First-principles data

## gas-phase ion-pair formation e⁻ + Si(iBu)Cl3 → SiCl3⁻ + iBu⁺ (rearranged) + e⁻
PBE0-D3(BJ)//ωB97X-D3(BJ) results
remark: not checked against measurements
E_th (thermochemical, 0 K): 7.37 eV